Formula; Symmetry; Case; Theory; Remark; Result
BaFeSi3; I4mm; -; HISS; -; density of electronic states g(E) within roughly 0.2 eV on either side of the Fermi level 0.318 states/eV per atom
WPd₅Cu₄; P4/mmm, No. 123; -; r²SCAN+SOC; -; density of electronic states g(E) within roughly 0.2 eV on either side of the Fermi level 0.559 states/eV per atom
CoFe₂Se₄; C2/m, No. 12; -; r2SCAN meta-GGA; -; "density of electronic states g(E) within roughly 0.2 eV on either side of the Fermi level 0.547 states/eV per atom; electron spin polarization in an energy window around EF -12.80 %; highest spin magnetic moment among all atomic sites 2.076 μ_B"
La₂RhSn₄(010) slab; Amm2, No. 38; 6.9 Å film; optB88-vdW; doubtful: the cell's symmetry or starting geometry may have kept it from a lower structure; density of electronic states g(E) within roughly 0.2 eV on either side of the Fermi level 0.903 states/eV per atom
Ca₂LaIr(001) slab; Pnma, No. 62; 9.8 Å film; r2SCAN meta-GGA; -; density of electronic states g(E) within roughly 0.2 eV on either side of the Fermi level 0.762 states/eV per atom
CmO₂(111) slab; Fm3̄m, No. 225; 9.3 Å film; r2SCAN meta-GGA; doubtful; "density of electronic states g(E) within roughly 0.2 eV on either side of the Fermi level 0.523 states/eV per atom; electron spin polarization in an energy window around EF 100 %"
Ti₅NiGa₄(110) slab; P4/mmm, No. 123; 7.8 Å film; DFT (PBEsol); doubtful; density of electronic states g(E) within roughly 0.2 eV on either side of the Fermi level 1.079 states/eV per atom
Mg₈Bi; I4/mmm, No. 139; -; r2SCAN meta-GGA; -; density of electronic states g(E) within roughly 0.2 eV on either side of the Fermi level 0.381 states/eV per atom